Calculated properties

Zr2SrN3 in P-3m1, trigonal was studied in r2SCAN+rVV10, where its net magnetic moment equals 0.0 μB per atom.